Computed values

formula; symmetry; case; experiment; method; remark; result
monoclinic ScC2; No. 15; -; -; DFT-HSE06; -; formation energy -0.22 eV per atom
orthorhombic V11Fe; No. 71; -; -; r²SCAN+rVV10; -; density of states within about 0.4 eV of the Fermi level 1.301 states/eV per atom
tetragonal Rh2Pt2Ni3Al7; No. 123; -; -; DFT-PBEsol; without LO-TO splitting; highest zone-center phonon frequency 386 cm⁻¹
orthorhombic BaLa2O4; No. 63; -; -; DFT-PBEsol; -; theoretical band gap 2.54 eV
orthorhombic BaCaMnO4; No. 42; -; -; mBJ; -; net magnetic moment 0.00 μB per atom
trigonal Ca3Mg2Cu2P4; No. 164; -; -; DFT-PBEsol; -; formation energy -0.92 eV per atom
La2PtGa10; I4/mmm; -; -; MACE-MPA-0 (machine-learned potential); -; bulk modulus 73 GPa
monoclinic V2ReS6; No. 8; -; -; HSE06+D3(BJ); -; formation energy -1.04 eV per atom
rhombohedral AgCuCl6; No. 148; -; -; DFT (LDA); -; density of states within about 0.2 eV of the Fermi level 0.985 states/eV per atom
cubic Cu6MnO8; No. 225; -; -; DFT (LDA); -; "density of states within about 0.4 eV of the Fermi level 0.611 states/eV per atom; spin polarisation near the Fermi level -0.35 %; largest spin moment on one atom 2.518 μB"
rhombohedral Ba2BiTaO6; No. 148; uniaxially strained by -2.4% along [11-20]; -; DFT-PBEsol; doubtful: the cells may differ in a second way, such as a distortion that only some of them made, so their differences needn't come from the stated change; "hole mass (harmonic mean over directions) 0.417 m_e; energy relative to the unstrained cell -0.029 meV/atom; uniaxial stress, positive in tension -1.329 GPa"
rhombohedral tin disulfide; No. 166; -; SnS2 (CdI2 type (C6), P-3m1): smallest direct gap 2.88 eV (direct transition, optical absorption); B1WC; -; theoretical smallest direct gap 2.413 eV
CrPt2; Immm; -; -; SOGGA; "not the ground state; doubtful"; "density of states within about 0.2 eV of the Fermi level 0.822 states/eV per atom; mean Fermi velocity 3.784 10⁵ m/s"
Pb3SnS2Se2; Pmm2; +1% uniaxial strain along [100]; -; DFT-HSE06; -; theoretical smallest direct gap 0.394 eV
tetragonal SbGaO2Se; No. 99; +0.75% (001) biaxial strain; -; r²SCAN0; -; "onset of strong absorption (10 per μm) 3.848 eV; reflectance at 589 nm 20.82 %; refractive index at 589 nm 2.678; extinction coefficient at 589 nm 0.000; refractive index at 193 nm 2.546; extinction coefficient at 193 nm 1.807"
cubic LiScPdGe; No. 215; -0.5% (111) biaxial strain; -; DFT-r2SCAN; -; "lattice constant a 6.384 Å; density 5.897 g/cm³; mean distance to the nearest neighbour 2.642 Å; strain normal to the (111) plane 0.545 %"